Computed values

Calculations on monoclinic Sc3Hf2Ti3N8 [#12] with BLYP (remark: doubtful: it includes the strain energy of another functional's geometry) yield an alloy formation enthalpy from the R-3m parent compounds Sc3Hf5N8 and Sc3Ti5N8 of 12.57 meV atom⁻¹.